DFT results

Q: What does r2SCAN+rVV10 give for a surface O atom (bonded to 5 Mg, and to Si of the adsorbate; 0.1 Å above the adsorbate-free surface's top heavy atom) beside intact adsorbed SiH3(NMe2) on bare, unpassivated (100) MgO (adsorbed at an areal density of 0.71/nm²)?
A: The shortest O–Mg bond length is 2.19 Å, the length of the longest oxygen–magnesium bond is 2.26 Å and the d(O–Si_ads) is 1.72 Å.